First-principles data

formula, symmetry, case, method, result
SrRh4Si3, P4/mmm, "neutral Si-on-Rh antisite, 32-atom cell", rev-vdW-DF2, density of states N(E) averaged over approximately EF ± 0.4 eV 0.377 states/eV per atom
tetragonal Sn₄Rh₄Ba₃, "I-42m, No. 121", "point defect Al_Sn, 1 out of 12", GGA-PBEsol, substitutional energy 0.4 eV